Simulation summary

MgV2O6 [C2/c] was studied in r2SCAN meta-GGA, where its electrons per atom (filled shells, V 3d) equals 2.9, its band centre from the valence band top (filled shells, V 3d) equals -3.14 eV, its electrons per atom (filled shells, O 2p) equals 4.8 and its band centre from the valence band top (filled shells, O 2p) equals -2.08 eV.
orthorhombic SrIn₃ [Cmcm, no. 63] was studied in r2SCAN meta-GGA, where its electrons per atom (filled shells, In 5s) equals 1.3, its band centre from the Fermi level (filled shells, In 5s) equals -5.09 eV, its electrons per atom (filled shells, In 5p) equals 2.2 and its band centre from the Fermi level (filled shells, In 5p) equals -2.68 eV.
tetragonal Ti₂FeNiIr₂In₂ [P4̄m2, no. 115] was studied in r2SCAN meta-GGA, where its electrons per atom (filled shells, Ir 5d) equals 8.1, its band centre from the Fermi level (filled shells, Ir 5d) equals -3.11 eV, its electrons per atom (filled shells, In 5s) equals 1.2, its band centre from the Fermi level (filled shells, In 5s) equals -7.08 eV, its electrons per atom (filled shells, In 5p) equals 2.6 and its band centre from the Fermi level (filled shells, In 5p) equals -3.74 eV.
Within r2SCAN meta-GGA, tetragonal La₂IrAgC [P4/mmm, no. 123] is found to have an electrons per atom (filled shells, Ag 4d) of 9.8, a band centre from the Fermi level (filled shells, Ag 4d) of -5.13 eV, an electrons per atom (filled shells, C 2p) of 3.2 and a band centre from the Fermi level (filled shells, C 2p) of -3.70 eV.
orthorhombic TiNbAuGa [Pmmm, no. 47] was studied in r2SCAN meta-GGA, where its electrons per atom (filled shells, Ti 3d) equals 2.8, its band centre from the Fermi level (filled shells, Ti 3d) equals -1.72 eV, its electrons per atom (filled shells, Nb 4d) equals 4.5, its band centre from the Fermi level (filled shells, Nb 4d) equals -1.95 eV, its electrons per atom (filled shells, Au 5d) equals 9.5 and its band centre from the Fermi level (filled shells, Au 5d) equals -5.45 eV.
Within r2SCAN meta-GGA, tetragonal Ca₂PtZn₄Ga₃ [P4̄m2, no. 115] is found to have an electrons per atom (filled shells, Pt 5d) of 9.3, a band centre from the Fermi level (filled shells, Pt 5d) of -3.18 eV, an electrons per atom (filled shells, Zn 3d) of 10, a band centre from the Fermi level (filled shells, Zn 3d) of -7.54 eV, an electrons per atom (filled shells, Ga 4s) of 1.6 and a band centre from the Fermi level (filled shells, Ga 4s) of -6.54 eV.
Within r²SCAN+rVV10, monoclinic C₁₄H₁₁Cl₂NO [Cc, no. 9] is found to have an electrons per atom (filled shells, C 2p) of 2.7, a band centre from the valence band top (filled shells, C 2p) of -4.72 eV, an electrons per atom (filled shells, H 1s) of 0.7, a band centre from the valence band top (filled shells, H 1s) of -5.50 eV, an electrons per atom (filled shells, O 2p) of 4.7 and a band centre from the valence band top (filled shells, O 2p) of -3.23 eV.
Within r2SCAN meta-GGA, orthorhombic CaLaO(BO₃) [Pnma, no. 62] is found to have an electrons per atom (filled shells, La 5d) of 1.1, a band centre from the valence band top (filled shells, La 5d) of -2.12 eV, an electrons per atom (filled shells, La 4f) of 0.2, a band centre from the valence band top (filled shells, La 4f) of -1.05 eV, an electrons per atom (filled shells, B 2p) of 1.0 and a band centre from the valence band top (filled shells, B 2p) of -4.11 eV.
Within r²SCAN+rVV10, monoclinic La₂AuTe₄ [P2₁/m, no. 11] is found to have an electrons per atom (filled shells, La 5d) of 1.9, an electrons per atom (filled shells, La 4f) of 0.2, a band centre from the Fermi level (filled shells, La 4f) of -2.08 eV, an electrons per atom (filled shells, Au 5d) of 9.7, a band centre from the Fermi level (filled shells, Au 5d) of -5.01 eV and an electrons per atom (filled shells, Te 5s) of 1.7.
monoclinic Ba₂In₃Ge₂ [C2/m, no. 12] was studied in r2SCAN meta-GGA, where its electrons per atom (filled shells, Ge 4s) equals 1.5, its band centre from the Fermi level (filled shells, Ge 4s) equals -8.09 eV, its electrons per atom (filled shells, Ge 4p) equals 3.2 and its band centre from the Fermi level (filled shells, Ge 4p) equals -2.33 eV.
Within r²SCAN+rVV10, monoclinic K₂CrNpSe₄ [P2/m, no. 10] is found to have an electrons per atom (filled shells, K 3p) of 6.0, a band centre from the Fermi level (filled shells, K 3p) of -14.80 eV, an electrons per atom (filled shells, Cr 3d) of 4.6, a band centre from the Fermi level (filled shells, Cr 3d) of -2.84 eV, an electrons per atom (filled shells, Np 6d) of 2.1 and an electrons per atom (filled shells, Np 5f) of 4.1.
Within r²SCAN+rVV10, Rb2LiNbCl6 [C2/m] is found to have an electrons per atom (filled shells, Rb 4p) of 6.0, a band centre from the valence band top (filled shells, Rb 4p) of -11.34 eV, an electrons per atom (filled shells, Nb 4d) of 3.7, an electrons per atom (filled shells, Cl 3p) of 5.6 and a band centre from the valence band top (filled shells, Cl 3p) of -4.23 eV.
tetragonal CaPd₅Sn [P4/mmm, no. 123] was studied in r2SCAN meta-GGA, where its electrons per atom (filled shells, Pd 4d) equals 9.5, its band centre from the Fermi level (filled shells, Pd 4d) equals -2.42 eV, its electrons per atom (filled shells, Sn 5s) equals 1.3, its band centre from the Fermi level (filled shells, Sn 5s) equals -8.02 eV, its electrons per atom (filled shells, Sn 5p) equals 2.6 and its band centre from the Fermi level (filled shells, Sn 5p) equals -3.33 eV.
tetragonal Sr₄Pt₃Bi₈ [P4̄m2, no. 115] was studied in r²SCAN+rVV10, where its electrons per atom (filled shells, Pt 5d) equals 9.2, its band centre from the Fermi level (filled shells, Pt 5d) equals -3.28 eV, its electrons per atom (filled shells, Bi 6s) equals 1.8, its band centre from the Fermi level (filled shells, Bi 6s) equals -10.88 eV, its electrons per atom (filled shells, Bi 6p) equals 3.6 and its band centre from the Fermi level (filled shells, Bi 6p) equals -2.36 eV.
tetragonal LaY₂Ag [P4mm, no. 99] was studied in r2SCAN meta-GGA, where its electrons per atom (filled shells, Ag 4d) equals 9.7 and its band centre from the Fermi level (filled shells, Ag 4d) equals -5.10 eV.
rhombohedral CoCrTe₆ [R3̄, no. 148] was studied in r2SCAN meta-GGA, where its electrons per atom (filled shells, Te 5p) equals 4.1 and its band centre from the Fermi level (filled shells, Te 5p) equals -3.23 eV.
B19 TiAu [Pmma] was studied in r2SCAN meta-GGA, where its electrons per atom (filled shells, Ti 3d) equals 2.9, its band centre from the Fermi level (filled shells, Ti 3d) equals -1.56 eV, its electrons per atom (filled shells, Au 5d) equals 9.6 and its band centre from the Fermi level (filled shells, Au 5d) equals -5.15 eV.
Within r2SCAN meta-GGA, orthorhombic Mn₃FeGe₂ [Ibam, no. 72] is found to have an electrons per atom (filled shells, Ge 4p) of 3.4 and a band centre from the Fermi level (filled shells, Ge 4p) of -3.81 eV.
SrHfS3 [Pmc21] was studied in r2SCAN meta-GGA, where its electrons per atom (filled shells, Hf 5d) equals 2.7, its electrons per atom (filled shells, S 3p) equals 4.9 and its band centre from the valence band top (filled shells, S 3p) equals -2.27 eV.
Li2BaMnV2O8 [P-3] was studied in r²SCAN+U, where its electrons per atom (filled shells, O 2p) equals 5.0 and its band centre from the valence band top (filled shells, O 2p) equals -3.29 eV.
Within r2SCAN meta-GGA, tetragonal Nd₂MgCu₂ [P4/mbm, no. 127] is found to have an electrons per atom (filled shells, Nd 5d) of 2.6, a band centre from the Fermi level (filled shells, Nd 5d) of -1.77 eV, an electrons per atom (filled shells, Cu 3d) of 9.7 and a band centre from the Fermi level (filled shells, Cu 3d) of -3.29 eV.
Within r²SCAN+U, rhombohedral Na₅Ce₃O₈ [R3̄m, no. 166] is found to have an electrons per atom (filled shells, Ce 5d) of 1.4, a band centre from the Fermi level (filled shells, Ce 5d) of -4.34 eV, an electrons per atom (filled shells, Ce 4f) of 0.9, a band centre from the Fermi level (filled shells, Ce 4f) of -2.10 eV, an electrons per atom (filled shells, O 2p) of 4.9 and a band centre from the Fermi level (filled shells, O 2p) of -3.59 eV.
GaRh3O6 [P2/m] was studied in r2SCAN meta-GGA, where its electrons per atom (filled shells, Ga 4s) equals 0.6, its band centre from the Fermi level (filled shells, Ga 4s) equals -6.85 eV, its electrons per atom (filled shells, Ga 4p) equals 0.7, its band centre from the Fermi level (filled shells, Ga 4p) equals -5.50 eV, its electrons per atom (filled shells, Rh 4d) equals 7.3 and its band centre from the Fermi level (filled shells, Rh 4d) equals -2.78 eV.
orthorhombic NbV₂W₃Mo₆ [Cmmm, no. 65] was studied in r2SCAN meta-GGA, where its electrons per atom (filled shells, Nb 4d) equals 4.3, its band centre from the Fermi level (filled shells, Nb 4d) equals -2.17 eV, its electrons per atom (filled shells, V 3d) equals 3.8, its band centre from the Fermi level (filled shells, V 3d) equals -1.52 eV, its electrons per atom (filled shells, W 5d) equals 4.9 and its band centre from the Fermi level (filled shells, W 5d) equals -3.00 eV.
Within r²SCAN+rVV10, triclinic C₁₆H₁₂F₄N₂O₃S [P1̄, no. 2] is found to have an electrons per atom (filled shells, C 2p) of 2.6, a band centre from the valence band top (filled shells, C 2p) of -5.00 eV, an electrons per atom (filled shells, H 1s) of 0.6, a band centre from the valence band top (filled shells, H 1s) of -6.00 eV, an electrons per atom (filled shells, O 2p) of 4.7 and a band centre from the valence band top (filled shells, O 2p) of -3.26 eV.
Within r2SCAN meta-GGA, cubic yttrium hydride oxide [F4̄3m, no. 216] is found to have an electrons per atom (filled shells, Y 4d) of 1.4, a band centre from the valence band top (filled shells, Y 4d) of -2.44 eV, an electrons per atom (filled shells, O 2p) of 4.9, a band centre from the valence band top (filled shells, O 2p) of -2.21 eV, an electrons per atom (filled shells, H 1s) of 1.3 and a band centre from the valence band top (filled shells, H 1s) of -1.79 eV.
cubic K₄MgNp₃O₁₂ [Im3̄m, no. 229] was studied in r²SCAN+U, where its electrons per atom (filled shells, K 3p) equals 6.0, its band centre from the valence band top (filled shells, K 3p) equals -11.43 eV, its electrons per atom (filled shells, Np 6d) equals 1.7, its band centre from the valence band top (filled shells, Np 6d) equals -2.95 eV, its electrons per atom (filled shells, Np 5f) equals 3.6 and its band centre from the valence band top (filled shells, Np 5f) equals -1.18 eV.
Within r2SCAN meta-GGA, Zr4AlC2P [P-6m2] is found to have an electrons per atom (filled shells, Zr 4d) of 2.9, an electrons per atom (filled shells, Al 3p) of 2.2, a band centre from the Fermi level (filled shells, Al 3p) of -1.74 eV, an electrons per atom (filled shells, C 2p) of 3.3, a band centre from the Fermi level (filled shells, C 2p) of -2.91 eV and an electrons per atom (filled shells, P 3p) of 3.8.
Within r2SCAN meta-GGA, hexagonal Zr₃Ir₂AuAl₃ [P6̄2m, no. 189] is found to have an electrons per atom (filled shells, Al 3p) of 2.4 and a band centre from the Fermi level (filled shells, Al 3p) of -3.32 eV.
LaThNi2 [P21/m] was studied in r2SCAN meta-GGA, where its electrons per atom (filled shells, Th 5f) equals 0.6, its band centre from the Fermi level (filled shells, Th 5f) equals -1.82 eV, its electrons per atom (filled shells, Ni 3d) equals 8.8 and its band centre from the Fermi level (filled shells, Ni 3d) equals -2.13 eV.
Within r2SCAN meta-GGA, CsSbF6 [R-3] is found to have an electrons per atom (filled shells, Cs 5p) of 6.0, a band centre from the valence band top (filled shells, Cs 5p) of -3.01 eV, an electrons per atom (filled shells, Sb 5s) of 0.6, a band centre from the valence band top (filled shells, Sb 5s) of -6.37 eV, an electrons per atom (filled shells, Sb 5p) of 0.8 and a band centre from the valence band top (filled shells, Sb 5p) of -3.20 eV.
La3MnAlSe7 [P63] was studied in r²SCAN+rVV10, where its electrons per atom (filled shells, La 5d) equals 1.8, its electrons per atom (filled shells, La 4f) equals 0.2, its band centre from the valence band top (filled shells, La 4f) equals -1.53 eV, its electrons per atom (filled shells, Mn 3d) equals 5.3, its band centre from the valence band top (filled shells, Mn 3d) equals -2.79 eV and its electrons per atom (filled shells, Al 3p) equals 1.7.